Simulation summary

Mg8NiPd5Cu2 (P2/m) | EAM (force field) | volume 18 Å3/atom
Cd<sub>6</sub>SSe<sub>5</sub> (P31m, no. 157) | PBEsol+D3(BJ) | volume 27 Å3/atom